First-principles data

gadolinium ruthenium oxide Gd5Ru2O12 in #12, (1 1 -2)-oriented surface, terminated by O over RuO4, from the bulk band edges by r2SCAN → ionization potential 5.49 eV